DFT results

r²SCAN gives VFe6Si [P4/mmm] an interband ε2 (3 eV) of 18 and an interband ε2 (5 eV) of 8.8.
r²SCAN gives Ti₂VGaC [P4/mmm] an interband ε2 (3 eV) of 17 and an interband ε2 (5 eV) of 11.
r²SCAN predicts that La₃Au₂Al₄ [C2/m] has an interband ε2 (0.5 eV) of 67, an interband ε2 (0.75 eV) of 43, an interband ε2 (1 eV) of 33, an interband ε2 (1.25 eV) of 26, an interband ε2 (1.5 eV) of 23 and an interband ε2 (2 eV) of 18.
r²SCAN gives Cs4Au3 [I-43d] an interband ε2 (0.5 eV) of 7.8, an interband ε2 (0.75 eV) of 6.6, an interband ε2 (1 eV) of 8.3, an interband ε2 (1.25 eV) of 4.6, an interband ε2 (1.5 eV) of 2.5 and an interband ε2 (2 eV) of 0.44.
r²SCAN predicts that Sc₂CoNi [Fm3̄m] has an interband ε2 (0.5 eV) of 16, an interband ε2 (0.75 eV) of 12, an interband ε2 (1 eV) of 13, an interband ε2 (1.25 eV) of 17, an interband ε2 (1.5 eV) of 23 and an interband ε2 (2 eV) of 12.
r²SCAN gives YSc₂SnC [P4/mmm] an interband ε2 (0.5 eV) of 0.05, an interband ε2 (0.75 eV) of 2.2, an interband ε2 (1 eV) of 8.7, an interband ε2 (1.25 eV) of 18, an interband ε2 (1.5 eV) of 17 and an interband ε2 (2 eV) of 16.
r²SCAN gives Ca2Mg2Zn15 [R-3m] an interband ε2 (3 eV) of 12 and an interband ε2 (5 eV) of 3.3.
r²SCAN predicts that Ti₂FeCoPt₂Al₂ [P4̄m2] has an interband ε2 (3 eV) of 20 and an interband ε2 (5 eV) of 9.4.
r²SCAN predicts that Y₂Ru₃IrGe₄ [P4̄m2] has an interband ε2 (3 eV) of 10 and an interband ε2 (5 eV) of 8.5.
r²SCAN gives SrNi2Sn [R-3m] an interband ε2 (0.5 eV) of 1.9, an interband ε2 (0.75 eV) of 2.5, an interband ε2 (1 eV) of 5.8, an interband ε2 (1.25 eV) of 15, an interband ε2 (1.5 eV) of 11 and an interband ε2 (2 eV) of 9.7.
r²SCAN gives Nb₂P₅ [Pnma] an interband ε2 (3 eV) of 16 and an interband ε2 (5 eV) of 19.
r²SCAN predicts that In₃SnO₆ [R3̄] has an interband ε2 (3 eV) of 0.09 and an interband ε2 (5 eV) of 1.2.
r²SCAN gives Ir₂MoAl [P4/mmm] an interband ε2 (0.5 eV) of 21, an interband ε2 (0.75 eV) of 18, an interband ε2 (1 eV) of 22, an interband ε2 (1.25 eV) of 22, an interband ε2 (1.5 eV) of 22 and an interband ε2 (2 eV) of 39.
r2SCAN+rVV10 predicts that CaYTeSe [R3m] has an interband ε2 (3 eV) of 2.7 and an interband ε2 (5 eV) of 8.1.
r²SCAN predicts that Mg8Pt6Sb [R-3] has an interband ε2 (0.5 eV) of 102, an interband ε2 (0.75 eV) of 61, an interband ε2 (1 eV) of 37, an interband ε2 (1.25 eV) of 22, an interband ε2 (1.5 eV) of 17 and an interband ε2 (2 eV) of 14.
r²SCAN predicts that Y₂MgIr₃Si₄ [P4̄m2] has an interband ε2 (0.5 eV) of 72, an interband ε2 (0.75 eV) of 48, an interband ε2 (1 eV) of 38, an interband ε2 (1.25 eV) of 25, an interband ε2 (1.5 eV) of 21 and an interband ε2 (2 eV) of 13.